DFT results

DFT-r2SCAN gives the (001) Ni3PdSi4 surface (space group #25) (terminated by 2 Ni, with 2 Si beneath) a work function of 4.14 eV. r2SCAN+rVV10 gives the (101) Ga2Te5 surface (space group #87) (Te-terminated, with Ga beneath) a tensile surface stress averaged over directions of -0.1 N/m. DFT-r2SCAN gives the (001) ThPSe surface (space group #129) (Se-terminated, with Th beneath) a work function of 4.26 eV. DFT-r2SCAN gives a neutral vacancy on the Zn sublattice in Gd2ZnO4 (space group #12) (at the Zn-rich extreme) a unrelaxed formation energy of 5.96 eV and a change of net moment of 2 μB. DFT-HSE06 gives the (01-12) surface of Sr3MgPtO6 (space group R-3c) (ending in half a plane of SrMg over O, from the bulk band edges) an electron affinity of -1.18 eV. r2SCAN+rVV10 with HSE06 band edges predicts that Mo-site Fe in 2H-MoS2 (space group #194) has a transition level above valence band (+1/0) of 0.18 eV, a transition level below conduction band (+1/0) of 1.30 eV, a transition level above valence band (0/-1) of 0.74 eV, a transition level below conduction band (0/-1) of 0.73 eV, a transition level above valence band (-1/-2) of 1.23 eV and a transition level below conduction band (-1/-2) of 0.25 eV. DFT-r2SCAN gives dilute Mo-site vanadium in Mo2C (space group #162) (remark: with a chemical potential of -0.02 eV for the replaced atom) a heat of solution from its element of -0.81 eV. DFT-HSE06 predicts that O vacancy in NdOCl (space group P4/nmm) (remark: further charges may be stable; 4f levels left out) has a transition level above valence band (+2/+1) of 3.22 eV, a transition level below conduction band (+2/+1) of 2.84 eV, a transition level above valence band (+1/0) of 4.15 eV and a transition level below conduction band (+1/0) of 1.92 eV.